Simulation summary

rSCAN gives PdPtRb4Se4 in C2/m (remark: doubtful: it includes the strain energy of another functional's geometry) an E_f of -1.0 eV per atom.

HSE gives gadolinium indate in R-3c an E_f of -2.5 eV per atom.

GGA-PBEsol gives K3NaO10S4 in Pm an E_f of -1.6 eV per atom.

MS1 gives Ti2PdSi2 in Immm an E_f of -0.7 eV per atom.

r2SCAN+rVV10 gives Al5Co4Ta in P4/mmm (remark: doubtful: it includes the strain energy of another functional's geometry) an E_f of -0.5 eV per atom.

GGA-PBEsol predicts that GeS2Se2Si in C2 has an E_f of -0.4 eV per atom.

SevenNet-l3i5 (machine-learned potential) gives barium monoferrite (BaFe2S4) in I4/m an E_f of -0.9 eV per atom.

LDA predicts that CdAlBiS in R3m has an E_f of -0.3 eV per atom.

r²SCAN predicts that MgPb3S5Sn in R3m has an E_f of -0.8 eV per atom.

HSE predicts that Br3Cl3Cs2Te in Cm has an E_f of -1.3 eV per atom.

HSE gives WV3Si3Ge in Pm (remark: doubtful: it includes the strain energy of another functional's geometry) an E_f of -0.2 eV per atom.

GGA-PBEsol gives Y3Au2Ga in P4/mmm an E_f of -0.8 eV per atom.

r²SCAN predicts that CuHfMoTi in F-43m has an E_f of -0.1 eV per atom.

HSE gives N2TaZn in P4/mmm (remark: doubtful: it includes the strain energy of another functional's geometry) an E_f of -0.5 eV per atom.

r2SCAN+rVV10 gives Br3H4NSn in R3 an E_f of -0.7 eV per atom.

r2SCAN+D3(BJ)-ATM gives CuHg2GaTe4 in I-4 an E_f of -0.3 eV per atom.

PET-MAD-S 1.6 (machine-learned potential) predicts that MgPb3SeTe3 in R3m has an E_f of -0.6 eV per atom.

HSE predicts that AgCuTi in P63/mmc has an E_f of 0.1 eV per atom.

PET-OMat-S+D3(BJ) (machine-learned potential) gives In3PTe4Zn in P1 an E_f of -0.3 eV per atom.

OFR2 gives CScY2Zn in P4/mmm an E_f of -0.4 eV per atom.

GGA-PBEsol predicts that InPd2Zn in Fm-3m has an E_f of -0.5 eV per atom.

GGA-PBEsol gives Au3Bi2In in I4/mmm an E_f of 0.0 eV per atom.

GGA-PBEsol gives BaPt3Si2 in P6/mmm an E_f of -0.8 eV per atom.

HSE predicts that lanthanum niobate in Cmc21 has an E_f of -3.2 eV per atom.

GGA-PBEsol gives AlBHfTi2 in P4/mmm an E_f of -0.4 eV per atom.

In the lab, ZnSe (F-43m) shows a formation enthalpy of -163 kJ/mol (298 K). vdW-DF3-opt2 predicts that zinc selenide in I4/m has an E_f of -0.5 eV per atom.

HSE predicts that GeIn2Se4Sn in P2/m has an E_f of -0.3 eV per atom.

WC predicts that Ti3W in Amm2 (remark: doubtful: it includes the strain energy of another functional's geometry) has an E_f of 0.0 eV per atom.

WC gives spinel magnesium indium selenide (remark: doubtful: it includes the strain energy of another functional's geometry) an E_f of -0.7 eV per atom.

r²SCAN predicts that CaInN in P4/nmm has an E_f of -0.7 eV per atom.

HSE predicts that magnesium tetraphosphide in P21/c has an E_f of -0.4 eV per atom.

PET-OMat-S (machine-learned potential) gives Au2CaSn2 in P21/m an E_f of -0.5 eV per atom.